r2SCAN gives ThIn3 (Pm-3m) a reflectance dip wavelength of 650 nm and a dip reflectance of 66 %.
r2SCAN gives Li2Ca3Al (P-3m1, trigonal) a reflectance dip wavelength of 560 nm and a dip reflectance of 44 %.
r2SCAN predicts that YNi2Si3 (I4/mmm, tetragonal) has a reflectance dip wavelength of 510 nm and a dip reflectance of 38 %.
r2SCAN predicts that Ca2AgNiN2 (Pmmm, orthorhombic) has a reflectance dip wavelength of 520 nm and a dip reflectance of 26 %.
r2SCAN gives SrRh6SiAs3 (P-6m2, hexagonal) a reflectance dip wavelength of 570 nm and a dip reflectance of 50 %.
r2SCAN gives Zr6Sn2P (P-62m, hexagonal) a reflectance dip wavelength of 450 nm and a dip reflectance of 42 %.
r2SCAN gives LaYCuZn (P4mm, tetragonal) a reflectance dip wavelength of 550 nm and a dip reflectance of 50 %.
r2SCAN predicts that MgZrPd2Al2 (P-3m1, trigonal) has a reflectance dip wavelength of 530 nm and a dip reflectance of 46 %.
r2SCAN gives AlB2-type VB2 (P6/mmm) a reflectance dip wavelength of 510 nm and a dip reflectance of 45 %.
r2SCAN predicts that Ba3Ni2Sn7 (Cmmm) has a reflectance dip wavelength of 570 nm and a dip reflectance of 49 %.
r2SCAN gives CaAu2Ga2 (P4/nmm) a reflectance dip wavelength of 740 nm and a dip reflectance of 66 %.
r2SCAN gives Sr2NiZn3Ge4 (P-4m2) a reflectance dip wavelength of 560 nm and a dip reflectance of 45 %.